N12 gives Si-site Mn in thortveitite-type Sc2Si2O7 (1/6 substitution) a net spin moment of the cell of 2.999 μB and a largest spin moment on one atom of 2.406 μB.

PBEsol predicts that Au substituting for Ni in inverse spinel NiFe2O4 (space group Imma) (1 in 4) (remark: doubtful: two programs disagree under PBEsol) has a net spin moment of the cell of 20.99 μB.

HSE06 predicts that a neutral Ga vacancy defect (next to 1 In, 2 Se and 1 Te) in a sheet of GaIn2TeSe2 (periodic cell with 36 atoms) (remark: doubtful) has a net spin moment of the cell of 1 μB.

GAM gives a neutral Ga antisite on the P site (next to 4 Ga) in Ga2InP3 (space group Pmn2_1) (periodic cell with 24 atoms) (remark: doubtful: the moment doesn't fit the electron count, so bands are partly filled on this k-mesh) a net spin moment of the cell of 0.783 μB and a largest spin moment on one atom of 0.117 μB.

HSE06 predicts that Sc-site Mn in NiAs-type ScTe (space group P6_3/mmc) (1/18 substitution) (remark: doubtful) has a net spin moment of the cell of 4.184 μB.

TASK gives P-site C (4-fold site) in Zn4RbP3 (space group R-3m) (1/12 substitution) (remark: doubtful) a net spin moment of the cell of 0.487 μB and a largest spin moment on one atom of 0.041 μB.

r2SCAN gives a neutral Ti vacancy in TiGeO4 (space group Pmc21) (24-atom cell) a net spin moment of the cell of 2 μB and a largest spin moment on one atom of 0.736 μB.

PBEsol predicts that Cd-site Cu (site 1 of 2) in Cd3BeTe4 (space group I-42m) (1/15 substitution) (remark: doubtful) has a net spin moment of the cell of 0.213 μB and a largest spin moment on one atom of 0.043 μB.

r2SCAN gives a neutral Cd vacancy defect in RhCdF6 (space group R-3) (periodic cell with 32 atoms) a net spin moment of the cell of 6 μB and a largest spin moment on one atom of 0.914 μB.

r2SCAN+rVV10 gives Cu-site Mn in stannite SnCdCu2Se4 (1/10 substitution) (remark: doubtful: the moment doesn't fit the electron count, so bands are partly filled on this k-mesh) a net spin moment of the cell of 4.382 μB and a largest spin moment on one atom of 4.346 μB.

r2SCAN predicts that Ga substituting for P in CuPN2 (space group I-42d) (1 in 8) has a net spin moment of the cell of 2 μB and a largest spin moment on one atom of 0.202 μB.

PBE0 gives Al-site Ge (next to 3 P and 1 Sb) in Al2Ga2P3Sb (space group P3m1) (Ge doping level: 25%) (remark: doubtful) a net spin moment of the cell of 0.375 μB and a largest spin moment on one atom of 0.075 μB.